Compound; Space group; lab value; Theory; Lattice constant a [Å]; Density [g/cm³]; Mean distance to the nearest neighbour [Å]; Shortest distance from Fe to its first shell of neighbours [Å]; Longest distance from Fe to its first shell of neighbours [Å]
cubic Fe13 Ge3; Pm-3m; a = 5.763 Å; PBEsol; 5.627; 8.798; 2.425; 2.414; 2.459